{"formula": "sapphire (Al2O3)", "case": "defect pair of an Al vacancy and substitutional Ge on the Al site (V_Al–Ge_Al), charge +1, spin 3/2, about C3 symmetry, nucleus: Al with 6 O at 1.82 to 2.00 Å, 1.93 Å from the atom with the most spin, mean of 3 alike", "xc": "PBEsol on HSE06 geometries", "remark": "a state with opposed spins is lower; the ground state is unsure", "quadrupole coupling constant CQ(²⁷Al) [MHz]": 3.51, "net spin within the atom's Voronoi cell [electrons]": -0.003}
{"formula": "AlN", "case": "substitutional C on the Al site (C_Al), charge -2, spin 1/2, about Cs symmetry, nucleus: Al with 4 N at 1.89 to 1.98 Å and 1 C at 2.13 Å, 2.13 Å from the atom with the most spin, mean of 2 alike", "xc": "PBEsol on HSE06 geometries", "remark": "this charge is never the stable one", "quadrupole coupling constant CQ(²⁷Al) [MHz]": -2.48, "net spin within the atom's Voronoi cell [electrons]": 0.015}